Relaxed structures from a DFT study of interstitial Ge at the perfect screw dislocation in Ge (Fd-3m)

They can include metastable forms and reference structures, such as a clean host or a free molecule. Learned potentials proposed many of the starting structures, and made any amorphous part.

The defect in the dipole's cell (Ge577, charge -2), relaxed in r2SCAN:
577
Lattice="21.2816 -19.7002 2.0054 20.7081 19.7002 -2.014 0 0 16.0607" pbc="T T T"
Ge 30.176 10.24 -1.025
Ge 27.846 9.452 -0.792
Ge 13.866 6.91 -0.658
Ge 13.867 9.37 -0.72
Ge 25.527 6.181 -0.583
Ge 16.186 10.212 -0.578
Ge 23.176 10.285 -0.577
Ge 25.488 13.588 -0.619
Ge 18.553 6.139 -0.49
Ge 20.868 6.984 -0.487
Ge 20.857 9.443 -0.527
Ge 16.181 12.674 -0.537
Ge 23.167 12.747 -0.52
Ge 18.497 13.514 -0.467
Ge 18.586 3.681 -0.344
Ge 18.472 15.973 -0.326
Ge 20.779 16.826 -0.31
Ge 20.713 19.282 -0.053
Ge 14.187 -0.475 0.048
Ge 16.444 0.379 -0.032
Ge 23.281 0.435 -0.045
Ge 33.984 0.379 0.016
Ge 40.802 0.406 0.003
Ge 28.071 -0.429 0.055
Ge 5.84 0.472 0.087
Ge 25.712 -3.698 0.396
Ge 14.113 -2.939 0.371
Ge 5.714 2.921 0.373
Ge 36.073 3.645 0.39
Ge 33.753 2.814 0.505
Ge 28.019 -2.857 0.567
Ge 8.047 3.672 0.63
Ge 11.826 -6.3 0.738
Ge 11.836 -3.88 0.662
Ge 8.047 6.151 0.735
Ge 31.349 6.924 0.829
Ge 30.458 -6.961 0.915
Ge 31.353 9.394 0.926
Ge 30.462 -9.427 0.967
Ge 10.36 9.419 1.022
Ge 9.473 -6.998 1.071
Ge 29.061 3.58 1.061
Ge 29.035 6.076 1.101
Ge 10.361 6.953 1.097
Ge 32.787 -6.193 1.275
Ge 12.702 10.181 1.255
Ge 26.678 10.284 1.255
Ge 26.675 12.752 1.332
Ge 32.771 -3.729 1.368
Ge 7.065 -2.776 1.434
Ge 30.137 -0.642 1.442
Ge 12.752 2.798 1.406
Ge 15.05 6.107 1.398
Ge 24.358 7.005 1.433
Ge 17.361 9.404 1.444
Ge 24.35 9.466 1.409
Ge 26.729 2.839 1.538
Ge 15.071 3.645 1.55
Ge 22.04 6.169 1.527
Ge 17.37 6.944 1.491
Ge 19.678 10.245 1.481
Ge 19.667 12.704 1.531
Ge 15.015 13.484 1.467
Ge 21.981 13.548 1.513
Ge 4.75 -3.643 1.558
Ge 35.096 -2.937 1.628
Ge 10.753 -0.571 1.673
Ge 19.758 2.858 1.699
Ge 22.065 3.708 1.664
Ge 21.95 16.005 1.664
Ge 26.701 0.381 1.924
Ge 17.528 -0.455 2.039
Ge 35.073 -0.485 1.995
Ge 24.413 -0.412 2.008
Ge 2.288 0.441 1.986
Ge 12.969 0.368 1.964
Ge 19.824 0.403 1.987
Ge 37.363 0.376 2.043
Ge 6.975 -0.343 2.117
Ge 20.037 -16.838 2.269
Ge 22.343 -15.985 2.293
Ge 22.232 -3.702 2.311
Ge 17.59 -2.913 2.278
Ge 24.538 -2.862 2.35
Ge 37.259 2.83 2.347
Ge 22.319 -13.527 2.429
Ge 19.953 -7 2.44
Ge 15.284 -3.759 2.38
Ge 4.544 3.742 2.388
Ge 17.66 -12.758 2.469
Ge 24.633 -12.687 2.51
Ge 17.649 -10.298 2.521
Ge 24.631 -10.228 2.547
Ge 19.966 -9.459 2.481
Ge 15.295 -6.218 2.518
Ge 22.265 -6.159 2.454
Ge 15.341 -13.593 2.554
Ge 26.95 -6.929 2.627
Ge 10.625 -2.898 2.608
Ge 32.559 3.642 2.64
Ge 12.979 -9.514 2.719
Ge 26.946 -9.382 2.69
Ge 12.983 -7.06 2.732
Ge 29.28 -3.628 2.684
Ge 9.201 3.006 2.763
Ge 32.541 6.108 2.778
Ge 29.28 -6.112 2.86
Ge 9.103 0.595 3.047
Ge 30.175 10.245 2.986
Ge 8.3 -6.136 3.149
Ge 30.198 3.014 3.147
Ge 11.55 6.112 3.175
Ge 27.865 6.946 3.17
Ge 27.854 9.424 3.209
Ge 33.99 -7.073 3.268
Ge 8.316 -3.661 3.277
Ge 31.576 -2.834 3.347
Ge 11.552 3.642 3.317
Ge 13.87 9.384 3.309
Ge 25.531 6.17 3.423
Ge 13.876 6.923 3.369
Ge 16.191 10.213 3.44
Ge 23.171 10.277 3.431
Ge 25.483 13.577 3.379
Ge 30.024 0.643 3.468
Ge 25.552 3.707 3.538
Ge 18.544 6.132 3.523
Ge 20.861 6.977 3.524
Ge 20.852 9.437 3.485
Ge 16.185 12.672 3.481
Ge 23.164 12.738 3.49
Ge 36.281 -3.756 3.62
Ge 3.545 -2.837 3.627
Ge 16.261 2.819 3.618
Ge 18.499 13.516 3.552
Ge 38.591 -2.911 3.713
Ge 23.237 2.882 3.686
Ge 18.573 3.671 3.666
Ge 18.475 15.975 3.696
Ge 20.78 16.828 3.711
Ge 38.576 -0.453 3.982
Ge 3.38 -0.392 3.982
Ge 20.992 -0.425 4.018
Ge 27.863 -0.345 4.039
Ge 16.302 0.372 3.992
Ge 23.273 0.428 3.979
Ge 40.864 0.406 4.011
Ge 20.719 19.281 4.002
Ge 13.985 -0.492 4.1
Ge 33.961 0.375 4.075
Ge 5.638 0.46 4.065
Ge 23.521 -16.806 4.274
Ge 18.863 -16.023 4.313
Ge 18.757 -3.733 4.305
Ge 21.06 -2.88 4.283
Ge 21.152 -12.718 4.448
Ge 18.785 -6.19 4.44
Ge 25.742 -3.648 4.433
Ge 14.11 -2.941 4.385
Ge 5.714 2.923 4.391
Ge 36.075 3.648 4.419
Ge 18.836 -13.563 4.455
Ge 25.808 -13.501 4.521
Ge 21.141 -10.258 4.492
Ge 16.477 -9.489 4.545
Ge 23.459 -9.417 4.538
Ge 16.472 -7.03 4.514
Ge 23.449 -6.955 4.49
Ge 31.775 -0.577 4.538
Ge 14.163 -12.787 4.613
Ge 25.769 -6.114 4.589
Ge 11.779 -3.695 4.637
Ge 28.059 -2.789 4.579
Ge 33.757 2.809 4.559
Ge 28.13 -12.685 4.698
Ge 14.162 -10.333 4.681
Ge 28.131 -10.228 4.715
Ge 11.778 -6.176 4.738
Ge 7.993 3.86 4.685
Ge 8.003 6.28 4.766
Ge 30.472 -6.995 4.912
Ge 31.348 6.948 4.856
Ge 31.354 9.413 4.94
Ge 30.463 -9.451 4.981
Ge 10.367 9.424 5.039
Ge 9.465 -6.985 5.093
Ge 10.359 6.964 5.107
Ge 32.823 -6.29 5.247
Ge 28.997 3.736 5.241
Ge 29.01 6.191 5.192
Ge 26.666 10.29 5.246
Ge 32.818 -3.863 5.294
Ge 12.698 10.205 5.287
Ge 26.661 12.752 5.338
Ge 7.074 -2.816 5.413
Ge 15.05 6.088 5.418
Ge 24.354 7.002 5.437
Ge 24.346 9.463 5.417
Ge 12.763 2.758 5.453
Ge 22.036 6.167 5.536
Ge 17.369 6.937 5.509
Ge 17.362 9.4 5.461
Ge 19.681 10.244 5.496
Ge 19.674 12.704 5.546
Ge 15.016 13.487 5.483
Ge 21.99 13.552 5.525
Ge 4.756 -3.662 5.558
Ge 35.102 -2.937 5.628
Ge 26.684 2.92 5.584
Ge 15.079 3.622 5.573
Ge 9.07 0.55 5.689
Ge 19.752 2.858 5.708
Ge 22.061 3.708 5.672
Ge 21.962 16.012 5.676
Ge 17.532 -0.456 6.003
Ge 35.187 -0.471 5.98
Ge 6.854 -0.388 5.98
Ge 24.416 -0.39 6.035
Ge 19.816 0.403 5.974
Ge 37.448 0.376 6.033
Ge 26.692 0.473 5.982
Ge 12.849 0.324 6.128
Ge 2.303 0.441 6.06
Ge 20.049 -16.84 6.282
Ge 22.354 -15.99 6.305
Ge 22.238 -3.69 6.328
Ge 17.583 -2.91 6.286
Ge 22.33 -13.53 6.444
Ge 15.28 -3.761 6.4
Ge 24.546 -2.838 6.379
Ge 37.281 2.823 6.357
Ge 4.544 3.744 6.4
Ge 17.659 -12.753 6.487
Ge 24.644 -12.688 6.526
Ge 17.65 -10.294 6.539
Ge 19.967 -9.452 6.5
Ge 19.956 -6.994 6.46
Ge 15.298 -6.218 6.526
Ge 22.27 -6.149 6.472
Ge 15.342 -13.593 6.583
Ge 24.634 -10.23 6.561
Ge 26.951 -6.951 6.638
Ge 9.203 2.873 6.631
Ge 12.975 -9.497 6.706
Ge 26.96 -9.416 6.7
Ge 12.977 -7.038 6.697
Ge 29.268 -3.677 6.703
Ge 32.508 3.629 6.672
Ge 29.279 -6.144 6.843
Ge 10.624 -3.025 6.769
Ge 32.523 6.106 6.801
Ge 30.17 10.255 7.005
Ge 31.771 -0.668 7.062
Ge 10.722 -0.616 7.06
Ge 8.278 -6.133 7.169
Ge 30.166 2.9 7.225
Ge 11.531 6.106 7.184
Ge 27.818 7.061 7.204
Ge 27.828 9.502 7.229
Ge 33.98 -7.04 7.311
Ge 8.275 -3.663 7.322
Ge 31.629 -3.076 7.264
Ge 11.514 3.633 7.302
Ge 13.87 9.367 7.318
Ge 25.512 6.208 7.447
Ge 13.868 6.907 7.377
Ge 23.176 10.287 7.443
Ge 25.489 13.589 7.398
Ge 18.555 6.139 7.54
Ge 20.87 6.983 7.54
Ge 20.858 9.443 7.502
Ge 16.188 10.21 7.454
Ge 16.184 12.671 7.495
Ge 23.168 12.748 7.506
Ge 36.281 -3.756 7.624
Ge 3.566 -2.837 7.632
Ge 16.282 2.825 7.645
Ge 25.523 3.753 7.587
Ge 18.5 13.512 7.565
Ge 38.587 -2.909 7.731
Ge 23.218 2.898 7.708
Ge 18.587 3.682 7.686
Ge 18.478 15.97 7.707
Ge 20.783 16.826 7.721
Ge 38.548 -0.456 8.02
Ge 3.526 -0.389 8.012
Ge 20.952 -0.417 8.033
Ge 27.795 -0.384 8.047
Ge 33.875 0.307 7.959
Ge 16.444 0.38 7.999
Ge 23.242 0.442 7.995
Ge 40.825 0.407 8.037
Ge 20.715 19.282 7.986
Ge 14.187 -0.474 8.078
Ge 5.843 0.474 8.119
Ge 30.01 0.593 8.144
Ge 23.52 -16.801 8.299
Ge 18.876 -16.018 8.325
Ge 18.755 -3.724 8.318
Ge 21.06 -2.872 8.299
Ge 25.742 -3.657 8.45
Ge 14.112 -2.937 8.401
Ge 5.716 2.923 8.405
Ge 36.066 3.623 8.417
Ge 18.844 -13.561 8.466
Ge 25.814 -13.498 8.546
Ge 21.157 -12.716 8.459
Ge 21.146 -10.258 8.505
Ge 16.464 -7.029 8.532
Ge 23.452 -6.956 8.504
Ge 18.779 -6.184 8.456
Ge 33.748 2.757 8.537
Ge 14.147 -12.775 8.628
Ge 16.472 -9.488 8.562
Ge 23.462 -9.415 8.552
Ge 25.771 -6.12 8.601
Ge 28.059 -2.813 8.6
Ge 14.145 -10.307 8.693
Ge 11.834 -3.875 8.691
Ge 8.049 3.672 8.661
Ge 28.126 -12.662 8.765
Ge 28.128 -10.209 8.763
Ge 11.825 -6.294 8.768
Ge 8.049 6.152 8.766
Ge 30.464 -6.974 8.925
Ge 31.352 6.973 8.875
Ge 30.466 -9.439 8.995
Ge 31.359 9.433 8.958
Ge 9.471 -6.986 9.1
Ge 10.363 6.953 9.127
Ge 10.362 9.42 9.053
Ge 28.982 3.873 9.2
Ge 28.991 6.291 9.177
Ge 32.79 -6.201 9.277
Ge 12.698 10.196 9.285
Ge 26.665 10.318 9.284
Ge 32.781 -3.739 9.374
Ge 12.755 2.798 9.438
Ge 15.052 6.108 9.432
Ge 24.344 9.485 9.437
Ge 26.669 12.777 9.36
Ge 7.064 -2.774 9.462
Ge 17.373 6.945 9.523
Ge 24.347 7.029 9.464
Ge 17.362 9.405 9.477
Ge 19.68 10.245 9.512
Ge 15.011 13.488 9.495
Ge 21.983 13.547 9.543
Ge 4.75 -3.643 9.583
Ge 35.104 -2.942 9.637
Ge 26.708 2.932 9.584
Ge 15.073 3.646 9.583
Ge 22.036 6.175 9.559
Ge 19.668 12.704 9.564
Ge 10.754 -0.568 9.702
Ge 19.756 2.861 9.732
Ge 22.061 3.715 9.703
Ge 21.949 16.005 9.696
Ge 35.02 -0.495 9.971
Ge 24.396 -0.377 10.042
Ge 2.291 0.44 10.022
Ge 12.971 0.37 9.995
Ge 19.82 0.408 10.029
Ge 37.328 0.369 10.032
Ge 26.664 0.48 10.016
Ge 17.527 -0.452 10.074
Ge 6.976 -0.341 10.149
Ge 20.05 -16.836 10.299
Ge 22.352 -15.98 10.323
Ge 22.243 -3.687 10.342
Ge 17.59 -2.909 10.31
Ge 15.284 -3.754 10.41
Ge 24.55 -2.826 10.393
Ge 37.267 2.824 10.367
Ge 4.546 3.744 10.418
Ge 22.326 -13.521 10.46
Ge 17.658 -12.763 10.498
Ge 24.639 -12.679 10.541
Ge 19.968 -9.455 10.512
Ge 19.959 -6.994 10.47
Ge 15.299 -6.21 10.55
Ge 22.274 -6.146 10.486
Ge 15.337 -13.607 10.584
Ge 17.651 -10.3 10.552
Ge 24.638 -10.218 10.578
Ge 10.625 -2.893 10.639
Ge 32.544 3.65 10.65
Ge 26.953 -9.371 10.722
Ge 26.955 -6.912 10.663
Ge 29.294 -3.64 10.74
Ge 30.115 0.631 10.666
Ge 12.985 -9.495 10.752
Ge 12.987 -7.045 10.763
Ge 9.202 3.007 10.795
Ge 32.549 6.117 10.805
Ge 29.291 -6.115 10.863
Ge 30.178 10.266 11.026
Ge 9.105 0.596 11.079
Ge 30.179 3.023 11.112
Ge 8.3 -6.127 11.181
Ge 11.55 6.116 11.207
Ge 27.831 7.058 11.239
Ge 33.978 -7.051 11.299
Ge 8.315 -3.654 11.306
Ge 31.606 -2.862 11.343
Ge 11.553 3.645 11.348
Ge 13.866 9.396 11.34
Ge 27.837 9.504 11.258
Ge 13.875 6.932 11.399
Ge 25.483 13.578 11.419
Ge 25.519 6.217 11.459
Ge 20.853 9.439 11.518
Ge 16.19 10.218 11.471
Ge 23.171 10.282 11.468
Ge 16.178 12.678 11.513
Ge 23.163 12.741 11.523
Ge 36.278 -3.752 11.641
Ge 25.54 3.763 11.587
Ge 18.545 6.134 11.556
Ge 20.862 6.979 11.559
Ge 18.494 13.52 11.581
Ge 38.586 -2.907 11.737
Ge 3.546 -2.841 11.658
Ge 16.263 2.82 11.651
Ge 23.239 2.898 11.726
Ge 18.575 3.674 11.701
Ge 18.465 15.98 11.726
Ge 20.772 16.828 11.742
Ge 3.381 -0.395 12.016
Ge 38.529 -0.449 11.998
Ge 28.089 -0.274 11.976
Ge 16.303 0.374 12.027
Ge 23.29 0.443 12.033
Ge 40.832 0.404 12.036
Ge 20.698 19.283 12.027
Ge 13.986 -0.488 12.133
Ge 31.662 -0.499 12.109
Ge 21.006 -0.415 12.056
Ge 33.918 0.367 12.059
Ge 5.638 0.46 12.098
Ge 23.524 -16.805 12.305
Ge 18.868 -16.024 12.337
Ge 18.762 -3.727 12.333
Ge 21.065 -2.872 12.313
Ge 14.113 -2.937 12.416
Ge 5.714 2.924 12.422
Ge 36.081 3.649 12.427
Ge 18.84 -13.563 12.483
Ge 21.154 -12.713 12.477
Ge 21.148 -10.251 12.522
Ge 16.477 -7.025 12.543
Ge 23.465 -6.939 12.52
Ge 18.79 -6.185 12.47
Ge 25.77 -3.604 12.468
Ge 25.811 -13.498 12.552
Ge 14.168 -12.781 12.637
Ge 16.481 -9.484 12.574
Ge 23.467 -9.404 12.568
Ge 25.785 -6.08 12.625
Ge 28.098 -2.733 12.614
Ge 33.772 2.806 12.55
Ge 28.132 -12.681 12.728
Ge 14.168 -10.327 12.709
Ge 28.133 -10.222 12.745
Ge 11.781 -3.686 12.668
Ge 7.993 3.862 12.716
Ge 11.782 -6.165 12.771
Ge 8.004 6.283 12.796
Ge 30.466 -6.972 12.942
Ge 31.368 6.957 12.883
Ge 30.462 -9.435 13.005
Ge 31.365 9.419 12.968
Ge 9.468 -6.968 13.127
Ge 10.357 6.976 13.135
Ge 10.362 9.439 13.069
Ge 29.037 3.775 13.216
Ge 29.028 6.214 13.178
Ge 32.808 -6.242 13.273
Ge 32.808 -3.804 13.331
Ge 12.691 10.227 13.314
Ge 26.665 10.3 13.312
Ge 7.075 -2.817 13.447
Ge 15.05 6.091 13.446
Ge 26.66 12.759 13.387
Ge 12.762 2.76 13.484
Ge 17.369 6.94 13.54
Ge 24.352 7.01 13.486
Ge 17.361 9.402 13.492
Ge 24.345 9.469 13.458
Ge 19.68 10.246 13.527
Ge 15.006 13.494 13.516
Ge 4.756 -3.661 13.593
Ge 26.729 2.943 13.582
Ge 15.079 3.624 13.603
Ge 22.036 6.171 13.574
Ge 19.671 12.707 13.575
Ge 21.988 13.553 13.559
Ge 35.102 -2.929 13.652
Ge 9.071 0.551 13.72
Ge 19.756 2.86 13.743
Ge 22.064 3.712 13.713
Ge 21.958 16.013 13.707
Ge 17.54 -0.453 14.036
Ge 35.111 -0.47 13.998
Ge 6.856 -0.389 14.011
Ge 19.825 0.404 14.009
Ge 26.855 0.502 13.993
Ge 24.516 -0.351 14.062
Ge 2.29 0.437 14.088
Ge 37.39 0.374 14.055
Ge 30.218 0.21 14.16
Ge 12.848 0.325 14.16
Ge 20.044 -16.841 14.31
Ge 22.351 -15.991 14.335
Ge 17.588 -2.908 14.316
Ge 15.284 -3.757 14.429
Ge 22.248 -3.678 14.353
Ge 24.548 -2.808 14.403
Ge 37.266 2.825 14.381
Ge 4.54 3.743 14.43
Ge 22.329 -13.53 14.473
Ge 17.662 -12.75 14.513
Ge 19.971 -9.448 14.528
Ge 19.963 -6.988 14.488
Ge 22.277 -6.14 14.501
Ge 15.348 -13.591 14.605
Ge 24.645 -12.685 14.555
Ge 17.655 -10.29 14.567
Ge 24.639 -10.224 14.591
Ge 15.303 -6.214 14.556
Ge 32.536 3.614 14.641
Ge 12.984 -9.491 14.735
Ge 26.966 -9.403 14.728
Ge 12.982 -7.033 14.726
Ge 26.964 -6.933 14.671
Ge 29.306 -3.632 14.746
Ge 9.202 2.875 14.661
Ge 10.626 -3.024 14.802
Ge 32.542 6.088 14.822
Ge 29.294 -6.109 14.881
Ge 30.262 2.665 14.983
Ge 10.722 -0.614 15.093
Ge 8.279 -6.132 15.207
Ge 11.528 6.111 15.212
Ge 27.849 6.994 15.241
Ge 33.962 -7.012 15.344
Ge 31.671 -2.977 15.31
Ge 11.512 3.637 15.33
Ge 8.277 -3.662 15.357
Ge 25.552 3.721 15.608
Ge 36.264 -3.747 15.662
Ge 3.564 -2.839 15.666
Ge 16.281 2.825 15.675
Ge 23.236 2.891 15.738
Ge 38.572 -2.905 15.762
Ge 31.803 -0.586 15.788
Ge 38.515 -0.45 16.044
Ge 3.522 -0.39 16.039
Ge 20.98 -0.418 16.059
Ge 23.515 -16.804 16.33
Ge 18.758 -3.722 16.346
Ge 21.064 -2.873 16.326
Ge 18.865 -16.024 16.353
Ge 18.836 -13.566 16.495
Ge 21.149 -12.725 16.488
Ge 21.138 -10.268 16.534
Ge 23.44 -6.975 16.534
Ge 18.782 -6.182 16.484
Ge 25.811 -13.499 16.576
Ge 16.476 -9.485 16.589
Ge 23.453 -9.43 16.581
Ge 16.468 -7.027 16.561
Ge 25.752 -6.149 16.632
Ge 14.154 -12.773 16.65
Ge 14.152 -10.307 16.721
Ge 28.124 -12.661 16.795
Ge 28.128 -10.208 16.791
